Computed values

We ran LAK on neutral Inᵢ in AlIn₂ScN₄ in P3m1 (32-atom cell, chemical potentials of the pure elements) (remark: doubtful: it includes the strain energy of another functional's geometry) and found that its formation energy is 8.00 eV.
When Cr₃V in Cmcm is calculated with r²SCAN+rVV10, the volume is 11.6 Å³ per atom.
We ran DFT-r2SCAN on a SnCu₂Sc₂(110) slab in Cmmm (film 15.8 angstroms in thickness) and found that its mean distance to the nearest neighbour is 2.583 Å, its distance between the film's outermost nuclei is 14.21 Å and its shortest distance between two atoms is 2.412 Å.
When neutral Pt_Ca in Pt₃CaP in Pm (30 atoms per supercell) is calculated with DFT-PBEsol, the density of states within about 0.4 eV of the Fermi level is 0.385 states/eV per atom.
When a (010)-oriented film of TaFeSr₂O₆ (film thickness ~11 Å) is calculated with DFT-HSE06 (remark: not the ground state), the largest spin moment on one atom is 4.108 μB.
We ran PBEsol+SOC on S_Cl (site 2 of 2) in RbCl in R3m (12.5% S doping) and found that its calculated widest gap near the Fermi level is 3.111 eV and its calculated gap between filled and empty levels is 0.254 eV. In the lab, undoped RbCl (NaCl structure, Fm-3m) shows a band gap of 8.5 eV.
When InNbTi₂ in P4/mmm is calculated with DFT-PBEsol, the calculated band gap is 0.00 eV.
When neutral V_S (site 8 of 10) in NbZr₂Hf₂S₁₀ in P3m1 (45 atoms per supercell) is calculated with rVV10, the density of states within about 0.4 eV of the Fermi level is 0.400 states/eV per atom.